DFT results

## Fe2AlGe in Fm-3m, Co dopant on a Fe site (Co_{Fe}), 1 in 16
r2SCAN results
remark: doubtful: the cells may be in different spin or electronic states, so their differences needn't come from the stated change
energy of substitution: -1.04 eV

## ordered Mg0.2Cd0.4Hg0.4S in Imm2
PBEsol+D3 results
remark: doubtful: it includes the strain energy of another functional's geometry
formation energy from the elements: -0.69 eV atom⁻¹